First-principles data

WAu5Pd2 (Fmmm, No. 69) by DFT (PBEsol) -> calculated band gap 0.00 eV